Simulation summary

- Mg3BN3 [P4/mmm]: optB88-vdW theoretical smallest direct gap 0.416 eV
- vacancy-ordered double perovskite Rb2PtCl6: GGA-PBEsol theoretical smallest direct gap 1.785 eV
- P2Se [P21/m]: HSE06+D3(BJ) theoretical smallest direct gap 0.883 eV
- Mg2HfO4 [C2/m]: r2SCAN meta-GGA theoretical smallest direct gap 4.489 eV
- KN3 [R-3m], shear strain of +4.5% between the [1-100] and [11-20] directions: DD-RSH-CAM theoretical smallest direct gap 8.313 eV
- CF5NS2 [P-1], under 4 GPa pressure: PBE0 theoretical smallest direct gap 5.076 eV
- AlO [Immm]: DFT-LDA theoretical smallest direct gap 2.005 eV
- cubic CaZrF6 [Fm-3m]: GW (G₀W₀@r2SCAN) theoretical smallest direct gap 11.16 eV
- Cs2PtF6 [Fm-3m]: r2SCAN meta-GGA theoretical smallest direct gap 3.211 eV
- Cd3SnTe4 [I-42m]: r2SCAN meta-GGA theoretical smallest direct gap 1.700 eV
- ZnAlAsSe [R3m]: HSE06 hybrid DFT theoretical smallest direct gap 2.445 eV
- SnPtS4 [P-3m1], at 0.5 GPa: HSE06+D3(BJ) theoretical smallest direct gap 2.237 eV
- AlBP2 [P-4m2], -0.5% uniaxial deformation along [110]: r2SCAN0 theoretical smallest direct gap 2.343 eV
- GaAl2P3 [I-4m2]: HSE06 hybrid DFT theoretical smallest direct gap 2.615 eV
- Ba2CaGeTe4 [P2/m]: HSE06 hybrid DFT theoretical smallest direct gap 2.316 eV
- InB4NAs4 [R3m], +2.4% biaxial strain in the (10-10) plane: HSE06 hybrid DFT theoretical smallest direct gap 0.634 eV, energy difference ΔE with respect to the unstrained lattice 16.46 meV atom⁻¹, average in-plane stress (tensile positive) 7.482 GPa